Task: estimate the LAK on r²SCAN geometries result for an O atom (bonded to 1 In and 2 Ga; 2.84 Å from the defect) at interstitial H (charge -1; as H on metal; nearest metals In at 1.7 Å, In at 2.3 Å, Ga at 3.0 Å, In at 3.1 Å and Ga at 3.1 Å) in amorphous indium gallium oxide with an atomic In:Ga ratio of 1:2 (remark: such values missed their lab check; a learned potential made the glass; usually not the lowest form at this charge).
Answer: quadrupole coupling C_Q of ¹⁷O 4.86 MHz

Task: estimate the LAK on r²SCAN geometries result for an O atom (bonded to 1 In, 1 Ga and 1 Zn; 2.55 Å from the defect) at interstitial H (charge -1; as a hydroxyl; nearest metals Zn at 2.4 Å, Zn at 2.4 Å, Zn at 2.4 Å, Ga at 2.6 Å and In at 2.7 Å) in amorphous InGaZnO_x (In/Ga/Zn molar ratio 1/3/2) (remark: such values missed their lab check; a learned potential made the glass; metals trap two of the electrons, and in HSE06 such forms are almost never as stable as charge +1; includes a lasting rearrangement of the glass).
Answer: quadrupole coupling C_Q of ¹⁷O 4.94 MHz

Task: estimate the r²SCAN with semicore states result for an O atom (bonded to 4 Zn at 1.93 to 2.07 Å) in amorphous InGaZnO_x (In/Ga/Zn molar ratio 1/3/6) (pristine structure from quench run 8) (remark: such values missed their lab check; a learned potential made the glass).
Answer: quadrupole coupling C_Q of ¹⁷O 1.00 MHz

Q: What does LAK on r²SCAN geometries give for an O atom (bonded to 2 Ga and 1 Zn at 1.84 to 2.07 Å) (the lower in coupling of 2 such) in amorphous gallium zinc oxide with an atomic Ga:Zn ratio of 2:1 (pristine structure from quench run 5) (remark: such values missed their lab check; a learned potential made the glass; the sign means little, as η is near 1)?
A: The quadrupole coupling C_Q of ¹⁷O is 4.05 MHz.

Task: estimate the r2SCAN result for an O atom (bonded to 1 In and 2 Ga; 2.97 Å from the defect) at an O vacancy holding one H (charge -1; as H on metal; the missing O was bonded to 3 Ga; nearest metals Ga at 1.4 Å, Ga at 1.9 Å, Ga at 2.0 Å, Ga at 3.2 Å and Ga at 3.5 Å) in amorphous indium gallium oxide with an atomic In:Ga ratio of 1:5 (remark: such values missed their lab check; a learned potential made the glass; metals trap two of the electrons, and in HSE06 such forms are almost never as stable as charge +1).
Answer: quadrupole coupling C_Q of ¹⁷O 5.16 MHz and field-gradient asymmetry η 0.52

Q: What does r²SCAN with semicore states give for an O atom (bonded to 2 Ga and 1 Zn at 1.84 to 2.02 Å) in amorphous gallium zinc oxide with an atomic Ga:Zn ratio of 5:1 (pristine structure from quench run 8) (remark: such values missed their lab check; a learned potential made the glass)?
A: The quadrupole coupling C_Q of ¹⁷O is 4.96 MHz.

Task: estimate the LAK on r²SCAN geometries result for an O atom (bonded to 2 In and 2 Zn at 2.00 to 2.16 Å) in amorphous indium zinc oxide with an atomic In:Zn ratio of 2:1 (pristine structure from quench run 8) (remark: such values missed their lab check; a learned potential made the glass).
Answer: quadrupole coupling C_Q of ¹⁷O -3.25 MHz

Task: estimate the LAK on r²SCAN geometries result for an O atom (bonded to 4 In at 2.10 to 2.46 Å) in amorphous indium zinc oxide with an atomic In:Zn ratio of 5:1 (pristine structure from quench run 6) (remark: such values missed their lab check; a learned potential made the glass).
Answer: quadrupole coupling C_Q of ¹⁷O 3.75 MHz

Task: estimate the r²SCAN with semicore states result for an O atom (bonded to 3 In at 2.03 to 2.22 Å) in amorphous InGaZnO_x (In/Ga/Zn molar ratio 5/1/6) (pristine structure from quench run 5) (remark: such values missed their lab check; a learned potential made the glass).
Answer: quadrupole coupling C_Q of ¹⁷O 4.60 MHz

Q: What does r²SCAN with semicore states give for an O atom (bonded to 1 Ga and 2 Zn at 1.80 to 1.95 Å) in amorphous InGaZnO_x (In/Ga/Zn molar ratio 3/2/1) (pristine structure from quench run 8) (remark: such values missed their lab check; a learned potential made the glass)?
A: The quadrupole coupling C_Q of ¹⁷O is 3.76 MHz.

Q: What does HSE06 on r²SCAN geometries give for an O atom (bonded to 2 In, 1 Ga and 1 Zn; 2.60 Å from the defect) at an O vacancy with one H 2.3 Å away (charge -1; as H on metal; the missing O was bonded to 2 In and 1 Zn; the metals nearest to the vacant site are In at 1.6 Å, In at 1.8 Å, Zn at 2.3 Å, Zn at 2.8 Å and Zn at 3.3 Å) in amorphous InGaZnO_x (In/Ga/Zn molar ratio 2/1/2) (remark: such values missed their lab check; a learned potential made the glass; metals trap two of the electrons, and in HSE06 such forms are almost never as stable as charge +1)?
A: The quadrupole coupling C_Q of ¹⁷O is -3.10 MHz.

Q: What does r2SCAN give for an O atom (bonded to 2 Ga and 1 Zn; 3.16 Å from the defect) at interstitial H (charge -1; as a hydroxyl; nearest metals Zn at 2.5 Å, Zn at 2.6 Å, Zn at 3.0 Å, Ga at 3.0 Å and Zn at 3.2 Å) in amorphous gallium zinc oxide with an atomic Ga:Zn ratio of 1:1 (remark: such values missed their lab check; a learned potential made the glass; metals trap two of the electrons)?
A: The quadrupole coupling C_Q of ¹⁷O is 5.94 MHz and the field-gradient asymmetry η is 0.19.

Task: estimate the HSE06 on r²SCAN geometries result for an O atom (bonded to 2 In and 1 Ga; 3.28 Å from the defect) at an O vacancy (charge +2; the missing O was bonded to 2 In and 2 Ga; nearest metals Ga at 2.4 Å, In at 2.5 Å, Ga at 2.6 Å, In at 2.9 Å and In at 3.6 Å) in amorphous In-Ga-Zn oxide (In:Ga:Zn = 2:3:1) (remark: such values missed their lab check; a learned potential made the glass).
Answer: quadrupole coupling C_Q of ¹⁷O 5.57 MHz

Q: What does HSE06 on r²SCAN geometries give for an O atom (bonded to 4 Zn; 3.86 Å from the defect) at interstitial H (charge -1; as a hydroxyl; nearest metals Ga at 2.4 Å, Ga at 2.6 Å, Zn at 2.6 Å, Zn at 2.8 Å and Zn at 3.0 Å) in amorphous Ga-Zn oxide (Ga:Zn = 1:2) (remark: such values missed their lab check; a learned potential made the glass; metals trap two of the electrons, and in HSE06 such forms are almost never as stable as charge +1)?
A: The quadrupole coupling C_Q of ¹⁷O is 1.35 MHz.

Q: What does r2SCAN give for an O atom (bonded to 3 Zn; 2.82 Å from the defect) at an O vacancy holding one H (charge +1; as H on metal; the missing O was bonded to 1 Ga and 3 Zn; nearest metals Ga at 1.8 Å, Zn at 2.0 Å, Zn at 2.5 Å, Zn at 2.7 Å and Ga at 3.2 Å) in amorphous gallium zinc oxide with an atomic Ga:Zn ratio of 1:5 (remark: such values missed their lab check; a learned potential made the glass)?
A: The quadrupole coupling C_Q of ¹⁷O is 3.66 MHz and the field-gradient asymmetry η is 0.30.

Task: estimate the r²SCAN with semicore states result for an O atom (bonded to 3 In at 2.06 to 2.09 Å) (the higher in coupling of 2 such) in amorphous In-Ga oxide (In:Ga = 3:1) (defect-free, quenched sample 7) (remark: such values missed their lab check; a learned potential made the glass).
Answer: quadrupole coupling C_Q of ¹⁷O 5.46 MHz

Q: What does LAK on r²SCAN geometries give for an O atom (bonded to 2 In, 1 Ga and 1 Zn; to 1 In and 2 Ga without the defect; 2.39 Å from the defect) at an O vacancy with one H 2.3 Å away (charge -1; as H on metal; the missing O was bonded to 1 In and 2 Ga; the metals nearest to the vacant site are Ga at 1.5 Å, Zn at 1.6 Å, Zn at 2.3 Å, Ga at 2.5 Å and Ga at 3.0 Å) in InGaZnO₄ in the amorphous phase (remark: such values missed their lab check; a learned potential made the glass; metals trap two of the electrons, and in HSE06 such forms are almost never as stable as charge +1)?
A: The quadrupole coupling C_Q of ¹⁷O is -3.41 MHz.

Q: What does LAK on r²SCAN geometries give for an O atom (bonded to 3 In and 1 Ga at 1.89 to 2.33 Å) in amorphous indium gallium oxide with an atomic In:Ga ratio of 2:1 (pristine structure from quench run 4) (remark: such values missed their lab check; a learned potential made the glass)?
A: The quadrupole coupling C_Q of ¹⁷O is 2.99 MHz.

Q: What does LAK on r²SCAN geometries give for an O atom (of a hydroxyl; neighbours Ga at 1.93 Å (which has 4 O), Zn at 2.08 Å (5 O), In at 2.22 Å (6 O); H at 1.015 Å; 1.01 Å from the defect) at interstitial H (charge -1; as a hydroxyl; nearest metals Ga at 2.4 Å, Zn at 2.5 Å, In at 2.6 Å, In at 2.8 Å and In at 2.9 Å) in amorphous InGaZnO_x (In/Ga/Zn molar ratio 3/1/1) (remark: such values missed their lab check; a learned potential made the glass; it may ionize in a larger cell; metals trap two of the electrons, and in HSE06 such forms are almost never as stable as charge +1; includes a lasting rearrangement of the glass)?
A: The quadrupole coupling C_Q of ¹⁷O is -3.75 MHz and the field-gradient asymmetry η is 0.46.

Task: estimate the HSE06 on r²SCAN geometries result for an O atom (bonded to 1 In and 3 Zn; 3.53 Å from the defect) at interstitial H (charge -1; as a hydroxyl; nearest metals In at 2.4 Å, In at 2.5 Å, Zn at 2.6 Å, Zn at 2.8 Å and In at 3.0 Å) in amorphous indium zinc oxide with an atomic In:Zn ratio of 1:3 (remark: such values missed their lab check; a learned potential made the glass; it may ionize in a larger cell; metals trap two of the electrons, and in HSE06 such forms are almost never as stable as charge +1).
Answer: quadrupole coupling C_Q of ¹⁷O -2.07 MHz

Q: What does LAK on r²SCAN geometries give for an O atom (bonded to 2 In and 1 Zn at 1.90 to 2.14 Å) in amorphous InGaZnO_x (In/Ga/Zn molar ratio 10/1/1) (pristine structure from quench run 5) (remark: such values missed their lab check; a learned potential made the glass)?
A: The quadrupole coupling C_Q of ¹⁷O is -5.61 MHz.

Q: What does r2SCAN give for an O atom (neighbours Zn at 1.98 Å (which has 4 O), In at 2.18 Å (5 O), In at 2.23 Å (6 O), Zn at 2.24 Å (3 O); 3.2 Å from the defect) at an O vacancy (charge 0; the missing O was bonded to 3 Zn; nearest metals Zn at 1.5 Å, Zn at 1.7 Å, Zn at 1.7 Å, Zn at 2.9 Å and Zn at 3.2 Å) in amorphous indium zinc oxide with an atomic In:Zn ratio of 1:2 (remark: such values missed their lab check; a learned potential made the glass)?
A: The quadrupole coupling C_Q of ¹⁷O is 2.21 MHz and the field-gradient asymmetry η is 0.32.

Q: What does HSE06 on r²SCAN geometries give for an O atom (bonded to 4 In; 3.64 Å from the defect) at an O vacancy (charge +2; the missing O was bonded to 4 In; nearest metals In at 2.1 Å, In at 2.1 Å, In at 2.6 Å, In at 3.0 Å and In at 3.5 Å) in In₂O₃ in the amorphous phase (remark: such values missed their lab check; a learned potential made the glass)?
A: The quadrupole coupling C_Q of ¹⁷O is 5.39 MHz.

Task: estimate the HSE06 on r²SCAN geometries result for an O atom (bonded to 1 Ga and 2 Zn; 3.10 Å from the defect) at an O vacancy with one H 2.3 Å away (charge -1; as H on metal; the missing O was bonded to 1 In, 1 Ga and 1 Zn; the metals nearest to the vacant site are Ga at 1.6 Å, In at 1.8 Å, Zn at 2.6 Å, Zn at 2.9 Å and Ga at 3.4 Å) in amorphous InGaZnO_x (In/Ga/Zn molar ratio 2/1/1) (remark: such values missed their lab check; a learned potential made the glass; metals trap two of the electrons, and in HSE06 such forms are almost never as stable as charge +1).
Answer: quadrupole coupling C_Q of ¹⁷O 4.34 MHz

Task: estimate the r2SCAN result for an O atom (bonded to 2 In and 1 Zn; to 3 In and 1 Zn without the defect; 3.60 Å from the defect) at interstitial H (charge -1; as a hydroxyl; nearest metals Zn at 2.4 Å, Zn at 2.5 Å, Zn at 2.6 Å, Zn at 2.8 Å and In at 3.3 Å) in amorphous indium zinc oxide with an atomic In:Zn ratio of 1:1 (remark: such values missed their lab check; a learned potential made the glass; it may ionize in a larger cell; metals trap two of the electrons, and in HSE06 such forms are almost never as stable as charge +1; the sign means little, as η is near 1).
Answer: quadrupole coupling C_Q of ¹⁷O -3.64 MHz and field-gradient asymmetry η 0.93

Q: What does LAK on r²SCAN geometries give for an O atom (bonded to 4 Zn at 1.94 to 2.06 Å) in amorphous In-Ga-Zn oxide (In:Ga:Zn = 1:1:2) (defect-free, quenched sample 7) (remark: such values missed their lab check; a learned potential made the glass)?
A: The quadrupole coupling C_Q of ¹⁷O is 2.83 MHz.

Task: estimate the HSE06 on r²SCAN geometries result for an O atom (bonded to 2 In, 1 Ga and 1 Zn; 3.44 Å from the defect) at an O vacancy with one H 3.2 Å away (charge -1; as H on metal; the missing O was bonded to 2 In, 1 Ga and 1 Zn; the metals nearest to the vacant site are Ga at 1.5 Å, In at 1.9 Å, In at 2.1 Å, Ga at 3.7 Å and In at 3.8 Å) in amorphous In-Ga-Zn oxide (In:Ga:Zn = 4:1:1) (remark: such values missed their lab check; a learned potential made the glass; it may ionize in a larger cell; metals trap two of the electrons, and in HSE06 such forms are almost never as stable as charge +1; includes a lasting rearrangement of the glass).
Answer: quadrupole coupling C_Q of ¹⁷O -1.89 MHz

Q: What does LAK on r²SCAN geometries give for an O atom (bonded to 3 In and 1 Zn; 2.91 Å from the defect) at interstitial H (charge -1; as a hydroxyl; nearest metals Ga at 2.3 Å, Zn at 2.6 Å, In at 2.7 Å, Ga at 2.8 Å and In at 2.8 Å) in amorphous InGaZnO_x (In/Ga/Zn molar ratio 3/1/2) (remark: such values missed their lab check; a learned potential made the glass; it may ionize in a larger cell; metals trap two of the electrons, and in HSE06 such forms are almost never as stable as charge +1)?
A: The quadrupole coupling C_Q of ¹⁷O is -2.92 MHz.

Task: estimate the r²SCAN with semicore states result for an O atom (bonded to 3 Ga at 1.90 to 1.92 Å) in Ga₂O₃ in the amorphous phase (pristine structure from quench run 8) (remark: such values missed their lab check; a learned potential made the glass).
Answer: quadrupole coupling C_Q of ¹⁷O 6.09 MHz